{"compound": "Y₃Pt₂Ni", "system": "(110) surface slab, approx. thickness: 12 Å, orientation: {110} (parent cubic basis), substitution: Au for outermost Pt", "method": "HSE06 hybrid DFT", "remark": "doubtful", "density of states within about 0.2 eV of the Fermi level [states/eV per atom]": 0.464}
{"compound": "LaRuIn₄", "system": "(001) surface slab, ~15 Å thick, indexed on the ordered crystal's axes", "method": "optB88-vdW", "remark": "doubtful: the average over energy may be far from the value at the Fermi level itself, and can even change the other way", "density of states within about 0.2 eV of the Fermi level [states/eV per atom]": 0.548}
{"compound": "LaNi₂SnP", "system": "(100) surface slab, ~11 Å thick, indexed on the ordered crystal's axes, outermost La replaced by Y", "method": "r2SCAN meta-GGA", "density of states within about 0.2 eV of the Fermi level [states/eV per atom]": 0.666}
{"compound": "AgCu9", "space_group": "C2/m", "system": "(100) surface, 16.2 Å film", "method": "vdW-DF3-opt2", "density of states within about 0.2 eV of the Fermi level [states/eV per atom]": 0.264}
{"compound": "La₃Ga₂Ge₄", "system": "(001) surface slab, ~8 Å thick, indexed on the ordered crystal's axes, outermost Ga replaced by In", "method": "GAM", "density of states within about 0.2 eV of the Fermi level [states/eV per atom]": 0.534}
{"compound": "CoNiTe4", "space_group": "C2/m", "system": "(010) surface, 7.7 Å film", "method": "DFT (PBEsol)", "density of states within about 0.2 eV of the Fermi level [states/eV per atom]": 0.558}
{"compound": "LaYFe₂CGe₂", "space_group": "#8", "system": "(010) slab, film thickness 8.0 Å", "method": "DFT (PBEsol)", "density of states within about 0.2 eV of the Fermi level [states/eV per atom]": 0.747, "spin polarisation near the Fermi level [%]": -7.84, "largest spin moment on one atom [μB]": 1.416}
{"compound": "HfMoO₄", "space_group": "#65", "system": "(100) slab, film thickness 6.7 Å", "method": "r2SCAN meta-GGA", "density of states within about 0.2 eV of the Fermi level [states/eV per atom]": 0.257, "spin polarisation near the Fermi level [%]": 100, "largest spin moment on one atom [μB]": 1.164}
{"compound": "Nb₂VAu", "space_group": "#123", "system": "(110) slab, film thickness 11.4 Å", "method": "HISS", "remark": "doubtful", "density of states within about 0.2 eV of the Fermi level [states/eV per atom]": 0.610}
{"compound": "CaRhBi2", "space_group": "P4/nmm", "method": "r2SCAN+D3(BJ)+SOC", "density of states within about 0.2 eV of the Fermi level [states/eV per atom]": 0.718}
{"compound": "TiAlN", "space_group": "#119", "system": "(100) slab, film thickness 6.2 Å", "method": "DFT-LDA", "density of states within about 0.2 eV of the Fermi level [states/eV per atom]": 0.475}
{"compound": "LaPt₂Ge", "space_group": "#62", "system": "(100) slab, film thickness 7.6 Å", "method": "r2SCAN meta-GGA", "density of states within about 0.2 eV of the Fermi level [states/eV per atom]": 0.600}
{"compound": "Sr3Au2Sn2", "space_group": "C2/m", "method": "HSE06 hybrid DFT", "density of states within about 0.2 eV of the Fermi level [states/eV per atom]": 0.347}
{"compound": "Co2ZnSi", "space_group": "P4/mmm", "system": "(110) surface, 3.8 Å film", "method": "DFT (PBEsol)", "density of states within about 0.2 eV of the Fermi level [states/eV per atom]": 1.333}
{"compound": "Ta₆Cr₅Mn", "space_group": "#71", "system": "(001) slab, film thickness 13.0 Å", "method": "r2SCAN meta-GGA", "density of states within about 0.2 eV of the Fermi level [states/eV per atom]": 1.018}
{"compound": "Co5GeSi4", "space_group": "P4/m", "system": "(101) surface, 9.7 Å film", "method": "BEEF-vdW", "density of states within about 0.2 eV of the Fermi level [states/eV per atom]": 0.727}
{"compound": "TaNbC", "space_group": "P3m1", "system": "(11-20) surface, 7.8 Å film", "method": "r2SCAN meta-GGA", "density of states within about 0.2 eV of the Fermi level [states/eV per atom]": 0.556}
{"compound": "Pd₃AsSe", "space_group": "#12", "system": "(001) slab, film thickness 6.4 Å", "method": "HSE06 hybrid DFT", "density of states within about 0.2 eV of the Fermi level [states/eV per atom]": 0.499}
{"compound": "Co₂Pd", "space_group": "#189", "method": "DFT (PBEsol)", "density of states within about 0.2 eV of the Fermi level [states/eV per atom]": 0.863, "spin polarisation near the Fermi level [%]": -69.69, "largest spin moment on one atom [μB]": 1.819}
{"compound": "La6In2Al", "space_group": "P-62m", "system": "(10-10) surface, 14.6 Å film", "method": "HSE12s", "density of states within about 0.2 eV of the Fermi level [states/eV per atom]": 1.221}
{"compound": "Ba2CaNbO6", "space_group": "C2/m", "system": "(010) surface, 8.9 Å film", "method": "DFT-LDA", "density of states within about 0.2 eV of the Fermi level [states/eV per atom]": 0.938}
{"compound": "Ti5MnIr6", "space_group": "P2/m", "system": "(001) surface, 19.8 Å film", "method": "HSE06 hybrid DFT", "remark": "not the ground state", "density of states within about 0.2 eV of the Fermi level [states/eV per atom]": 0.372, "spin polarisation near the Fermi level [%]": -16.57, "largest spin moment on one atom [μB]": 4.206}
{"compound": "CuPtSb", "space_group": "#64", "system": "(001) slab, film thickness 6.4 Å", "method": "HSE06 hybrid DFT", "density of states within about 0.2 eV of the Fermi level [states/eV per atom]": 0.376}
{"compound": "Ca₂AuGa", "space_group": "#38", "system": "(010) slab, film thickness 8.2 Å", "method": "DFT (PBEsol)", "density of states within about 0.2 eV of the Fermi level [states/eV per atom]": 0.888}
{"compound": "PtPd₄", "space_group": "#87", "method": "DFT (PBEsol)", "density of states within about 0.2 eV of the Fermi level [states/eV per atom]": 2.023}
{"compound": "CaAuBi2", "space_group": "I4/mmm", "method": "r2SCAN meta-GGA", "density of states within about 0.2 eV of the Fermi level [states/eV per atom]": 0.467, "shear modulus (Hill average) [GPa]": 11.84, "Young's modulus (Hill average) [GPa]": 32.89, "elastic constant C11 [GPa]": 75.90, "elastic constant C12 [GPa]": 39.71, "elastic constant C13 [GPa]": 40.34}
{"compound": "CaPdIn₂", "space_group": "#63", "system": "(001) slab, film thickness 11.6 Å", "method": "LDA (VWN)", "density of states within about 0.2 eV of the Fermi level [states/eV per atom]": 0.556}
{"compound": "TaNi₅", "space_group": "#12", "system": "(100) slab, film thickness 3.8 Å", "method": "r2SCAN meta-GGA", "density of states within about 0.2 eV of the Fermi level [states/eV per atom]": 1.452}
{"compound": "ZnMoN₂", "space_group": "#186", "method": "SG4", "density of states within about 0.2 eV of the Fermi level [states/eV per atom]": 0.036}
{"compound": "TaPd5Zn4", "space_group": "P4/mmm", "method": "r2SCAN+SOC", "density of states within about 0.2 eV of the Fermi level [states/eV per atom]": 0.320}
{"compound": "CoGaGe", "space_group": "#129", "system": "(100) slab, film thickness 11.8 Å", "method": "DFT (PBEsol)", "density of states within about 0.2 eV of the Fermi level [states/eV per atom]": 0.488, "spin polarisation near the Fermi level [%]": 3.89, "largest spin moment on one atom [μB]": 0.102}
{"compound": "Sc3Zr2Co2", "space_group": "C2/m", "system": "(001) surface, 7.4 Å film", "method": "HSE06 hybrid DFT", "density of states within about 0.2 eV of the Fermi level [states/eV per atom]": 0.851}